GGA-PBEsol predicts that CaZn5O6 (space group P31m) has a heat of formation of -1.70 eV per atom. As measured, TiRhSb (F-43m) has a = 6.088 Å (MgAgAs type). r²SCAN gives half-Heusler TiRhSb a unit cell dimension a of 6.107 Å, a crystal density of 7.946 g/cm^3, a mean NN distance of 2.645 Å and an average distance d_avg from Rh to the 8 nearest atoms of 2.645 Å. SevenNet-l3i5 (machine-learned potential) gives CdZn3O4 (space group R3m) (-0.8% biaxial strain in the (11-20) plane) a mean atomic volume of 13.4 Å3/atom. HSE predicts that Hf3TiCN3 (space group Pmmm) has a mean atomic volume of 11.3 Å3/atom. HISS gives manganese monogermanide (space group P6/mmm) (remark: doubtful) a mean atomic volume of 19.1 Å3/atom. r²SCAN predicts that BiInSb2Se6 (space group Imm2) has a heat of formation of -0.14 eV per atom. GGA-PBEsol predicts that HfRuNiAl (space group F-43m) has a bulk modulus of 192 GPa. SCAN+rVV10 predicts that NaCaCdBi (space group F-43m) has a heat of formation of -0.53 eV per atom. r²SCAN predicts that Ni2Ga2Pb (space group P-3m1) has a heat of formation of -0.07 eV per atom. r²SCAN gives ordered Zn0.625Hg0.375S (space group P3m1) (lattice fixed to that of Cd5Hg3S8) (remark: without LO-TO splitting) a top zone-centre optical mode of 288 cm-1. TASK predicts that Zn2SnSiAs4 (space group I-4) has a calculated band gap E_g of 1.52 eV. PET-OMat-S (machine-learned potential) gives Nb2WCN2 (space group Amm2) (+1.5% [010]/[001] shear strain) (remark: without LO-TO splitting) a top zone-centre optical mode of 635 cm-1. PET-OMAD-S+D3(BJ) (machine-learned potential) gives SbSeBr (space group P3m1) a mean atomic volume of 27.4 Å3/atom. GW (G0W0 from r2SCAN) predicts that SnGe2Se6 (space group C2/c) has a calculated minimum direct band gap of 2.345 eV. r²SCAN predicts that Ti4Zn (space group I4/mmm) has a mean atomic volume of 16.6 Å3/atom. MACE-MPA-0 (machine-learned potential) gives TaMnIrAl (space group F-43m) (+0.75% uniaxial strain along [111]) an E(ε) − E(0) of 0.770 meV per atom and a σ_uniaxial (tensile > 0) of 2.292 GPa.